Simulation summary

DFT (PBEsol) gives InAsO₄ (space group Cmcm) a mean high-frequency relative permittivity of 3.811, an average κ_L at 300 K of 8.896 W/(m K), an orientation-averaged phonon thermal conductivity at 300 K for isotopically pure material of 8.903 W/(m K) and an isotropically averaged refractive index n(λ → ∞) of 1.952. MS2 gives AlAuScLi (space group F4̄3m) a formation energy per atom of -0.67 eV/atom. WC predicts that Cu3Au-type InNi₃ (uniaxial [001] strain of +2.4%) has a total magnetic moment per atom of 0.17 Bohr magnetons per atom. r2SCAN+rVV10 gives InTlK₂I₄ (space group P2/m) a volume of 42.5 A^3/atom. TM predicts that Al₃CuPd₂ (space group P3̄m1) has an electronic DOS in a window of about ±0.2 eV centered on the Fermi energy of 0.216 states/eV per atom. r2SCAN meta-GGA predicts that InHg₂AgS₄ (space group I4̄2m) (uniaxial [001] strain of +1%) has a lowest optical phonon frequency at Γ (imaginary shown as negative) of 25.71 1/cm. DFT (PBEsol) gives Ge3N2O3 (space group Cmcm) (on the lattice of Ti3N2O3) a calculated bandgap energy of 1.30 eV. DFT (PBEsol) gives HgRu₂V (space group Fm3̄m) (10 GPa) an electronic DOS in a window of about ±0.2 eV centered on the Fermi energy of 1.077 states/eV per atom and a mean magnitude of the group velocity on the Fermi surface of 2.671 10⁵ m/s. HSE06 hybrid DFT predicts that Cs₂SeI₄ (space group I4/mmm) has a ρ_calc of 3.732 g/cc, a ⟨d_NN⟩ of 3.146 angstrom, an a-axis lattice constant of 8.536 angstrom, a lattice constant c of 10.41 angstrom and an average of the 4 shortest interatomic distances from the Se site of 2.809 angstrom. WC gives Sn₂Se (space group P6₃/mmc) a volume of 25.6 A^3/atom. r2SCAN meta-GGA predicts that Cd2Hg2SSe3 (space group P3m1) (remark: without LO-TO splitting) has a highest Γ-point phonon frequency of 264 1/cm. optB88-vdW predicts that RbCaCl3 (space group Pm-3m) (remark: without LO-TO splitting) has a highest Γ-point phonon frequency of 291 1/cm. r2SCAN meta-GGA gives Ir₂C (space group Pnnm) an electronic DOS in a window of about ±0.2 eV centered on the Fermi energy of 0.475 states/eV per atom. r2SCAN meta-GGA predicts that Cu₄Y₄O₄SSe₃ (space group P4mm) has a lowest optical phonon frequency at Γ (imaginary shown as negative) of 54.35 1/cm. DFT-LDA gives CdO (space group P6₃/m) (remark: doubtful: the gap is so narrow that the bands may be crossed or inverted) a calculated bandgap energy of 0.05 eV. Experiment gives CdO (Fm-3m) an optical gap of 2.5 eV (direct). HSE06 hybrid DFT predicts that TaLuN₂ (space group P6₃/mmc) has a formation energy per atom of -1.61 eV/atom.